Q: What does ωB97M-V//r2SCAN+rVV10 give for RuCpEt(CO)2 adsorbed on α-cristobalite SiO2(101) with 4.9 single silanols per nm² (coverage 0.61 per nm², intact) (remark: the same calculation in r2SCAN+rVV10 missed its lab check)?
A: The energy of adsorption, negative when adsorption is favorable is -0.77 eV.